Formula  Case  Theory  Remark  Result
bare Mo(110) slab  O atom (in CH2O; bonded to C, and to 2 Mo of the surface) of the adsorbed product of the step OMe* → H2C=O* + H* (earlier: OMe is adsorbed alone), coverage 0.89 × 10¹⁴ cm⁻²  r²SCAN+rVV10  the product may have lower forms  bond distance R(O–C) 1.43 angstrom; smallest r(O–Mo) to a substrate atom 2.07 angstrom; d_max(O–Mo) to the surface 2.20 angstrom; height h above the top non-H atom of the adsorbate-free slab 1.7 angstrom
amorphous SiO2 with 4.1 Si-CH3 per nm²  O atom (in C7H6O; bonded to C, and to Si of the surface) of reacted benzaldehyde (turned into C8H9O (with CH3 from the slab, on Si)), coverage 0.69 per nm²  r²SCAN+rVV10  one small patch, and a learned potential made the glass; other products may be lower  bond distance R(O–C) 1.43 angstrom; oxygen–silicon bond distance to the surface 1.62 angstrom; height h above the top non-H atom of the adsorbate-free slab -0.8 angstrom